Calculated properties

At the PBEsol level, MnZn3 (Pm-3m) (cell parameters taken from MnNi3) shows a net moment of 0.35 μB/atom.
At the r²SCAN level, SrCrBO4 (Ccc2) shows a net moment of 0.43 μB/atom.
At the PW91 level, AuCoAs (P-62m) shows a net moment of 0.29 μB/atom.
At the r²SCAN+rVV10 level, W7Co (C2/m) (remark: not the ground state) shows a net moment of 0.28 μB/atom.
According to PBE, Mg2MnCo (P63cm) has a net moment of 1.04 μB/atom.
According to PBE, EuMnO2 (R-3m) (remark: not the ground state) has a net moment of 2.87 μB/atom.
At the PBE+U level, GdNi9In2 (P4/mbm) shows a net moment of 0.44 μB/atom.
According to r²SCAN, Na8Li6Fe2O9 (P1) has a net moment of 0.32 μB/atom.